Simulation summary

Crystal	Space group	System	Theory	Remark	Result
H-transfer step from adsorbed RuH(PF3)3 to the Ru(0001) surface, RuH(PF3)3* → Ru(PF3)3* + H*	-	-	harmonic transition-state theory on optB88-vdW//rev-vdW-DF2	the same calculation in rev-vdW-DF2 missed its lab check on barriers	log10 of the forward rate constant in s⁻¹ at 200 °C 11.4; log10 of the forward rate constant in s⁻¹ at 300 °C 11.6; log10 of the forward rate constant in s⁻¹ at 400 °C 11.8; log10 of the reverse rate constant in s⁻¹ at 300 °C, per site at unit coverages 10.2
AlN	P6_3mc, No. 186	ordered alloy with Fe on 1 of 8 Al sites, wurtzite structure, neutral Al7FeN8 cell of symmetry P3m1, in shear on (10-10) along [-12-10], other stresses relaxed	RPBE	-	shear component of the Cauchy stress at an imposed shear strain of 21% 16.4 GPa; shear component of the Cauchy stress at an imposed shear strain of 24.5% 16.6 GPa; shear component of the Cauchy stress at an imposed shear strain of 26.2% 16.3 GPa; shear component of the Cauchy stress at an imposed shear strain of 28% 15.6 GPa
single copper adatom on the (110) surface of molybdenum with half a monolayer of oxygen ordered (2×1) in threefold hollow sites	-	-	RPBE	the same calculation in r2SCAN+rVV10 missed its lab check on metal adatoms	E_ads (vs. isolated atom, negative = bound) -2.149 eV
zinc-blende BP	F-43m, No. 216	point defect Ge_P	HSE06	this charge state isn't settled	nearest-neighbor Ge-B distance (charge state +1) 2.01 Å; displacement of Ge from the lattice site in charge state +1 0.06 Å; nearest-neighbor Ge-B distance (charge state 0) 2.02 Å; displacement of Ge from the lattice site in charge state 0 0.04 Å
Br in place of one Si atom 4.5 Å below the Si-terminated hexagonal MoSi2(10-11) surface	-	-	rev-vdW-DF2	-	Br height above the topmost atoms of the clean surface -4.46 Å; Δr(Br) relative to the lattice site 0.09 Å; nearest-neighbor Br–Mo distance 2.58 Å; nearest-neighbor Br–Si distance 2.74 Å; Bader charge of the bromine atom -0.53 e; maximum host-atom displacement 0.39 Å
an O vacancy in amorphous In-Ga-Zn oxide (In:Ga:Zn = 2:1:2)	-	161-atom sample no. 3	r²SCAN	a learned potential made the glass; not checked against measurements	E_mean over all locally relaxed O sites − E_min (lowest found), charge state +2 1.30 eV; σE over all O sites (q = +2, each only locally relaxed) 0.64 eV
InGaZnO4 (amorphous)	-	Ga atom (bonded to 5 O; 3.43 Å from the defect) at an O vacancy (charge 0; the missing O was bonded to 1 In, 1 Ga and 1 Zn; nearest metals In at 1.6 Å, Ga at 1.6 Å, Zn at 2.7 Å, Zn at 3.1 Å and Ga at 3.4 Å)	HSE06 on r2SCAN geometries	such values missed their lab check; a learned potential made the glass; the sign means little, as η is near 1	⁷¹Ga quadrupolar coupling constant C_Q 11.0 MHz
the gas-phase dissociative electron attachment e⁻ + GaH2(NEtMe) → GaH(NEtMe) + H⁻	-	-	ωB97M-V//ωB97X-D3(BJ)	not checked against measurements	thermochemical onset at 0 K 2.71 eV
(101)-oriented alpha-cristobalite SiO2 with 4.9 Q3 Si-OH surface sites per nm²	-	band of the Mo-O stretch of OH bonded to Mo (mixed with the motion of the slab's own bonds; one mode per cell) at the reacting site after the step O-MoCl4* + H2O → O-MoCl3(OH)* + HCl (earlier: MoCl5 binds at O-H and loses Cl as HCl), 1.6 nm² cell	rev-vdW-DF2	the product may have lower forms	d_avg of the bonds involved in the stretching mode 1.871 Å
In-Ga-Zn oxide (amorphous, 1:2:1 metal atomic ratio)	-	Zn atom (bonded to 4 O; 3.77 Å from the defect) at interstitial H (charge +1; as a hydroxyl; nearest metals Ga at 2.5 Å, Ga at 2.5 Å, In at 2.6 Å, Ga at 2.9 Å and Ga at 3.3 Å)	HSE06 on r2SCAN geometries	such values missed their lab check; a learned potential made the glass	⁶⁷Zn C_Q -19.2 MHz
the gas-phase dissociative ionization e⁻ + AlH(iBu) → AlH⁺ + iBu + 2 e⁻	-	-	CCSD(T)//ωB97X-D3(BJ)	not checked against measurements	thermochemical onset at 0 K 10.05 eV
P substituting for Al at the Σ11 (113)[1-10] symmetric tilt grain boundary in L12 Al3Sc	-	1.81 solute atoms per nm²	PBEsol + Landauer transport	the same calculation in r2SCAN missed its lab check on pure metals' clean boundaries; may not be converged	added area-specific resistance vs. the undoped boundary -0.050 fΩ m²; area-specific resistance 1.67 fΩ m²; mean electron reflection probability 49.0 %; Landauer G/A 0.2939 ×10¹⁵ S/m²
ZnEt2 adsorbed on β-Si3N4(0001) with 6.0 NH2 and 6.0 NH per nm²	-	coverage 0.67 per nm², intact	RPA@PBEsol//r2SCAN+rVV10	not checked against measurements	electronic adsorption energy ΔE_ads, exothermic negative -0.50 eV
indium zinc oxide (amorphous, 1 In per 3 Zn)	-	O atom (neighbours Zn at 1.95 Å (which has 4 O), Zn at 2.12 Å (4 O), In at 2.13 Å (5 O), In at 2.15 Å (5 O)), defect-free, quenched sample 3	HSE06 ΔSCF on r2SCAN geometries	not checked against measurements; a learned potential made the glass	XPS chemical shift ΔEb of the O 1s level relative to its mean in the defect-free film -0.01 eV
elementary step Ti(HI)(NH)* → Ti(NH)* + HI* on TiN(100) with mixed N/Ti termination	-	-	rev-vdW-DF2	-	titanium-iodine distance in the activated complex (bond being broken) 3.46 Å; magnitude of the TS imaginary frequency with the slab atoms held fixed 31 1/cm; net Bader charge of the adsorbate at the transition state -0.09 e; zero-point energy correction to the forward activation energy 0.00 eV
Si–C bond-breaking reaction between H2O and the organosilicate low-k model compound SiF3-CH3 in the aqueous phase	-	4 further explicit waters, in pure water, associative path	DLPNO-CCSD(T)/CBS//B3LYP-D4 plus ωB97M-V/SMD solvation	this method missed its lab check	Δ‡G at 25 °C (greatest increase from the reactants or any preceding local minimum) 165.2 kJ/mol; log10 of the Eyring rate constant per bond (s⁻¹) in pure water at 25 °C -16.2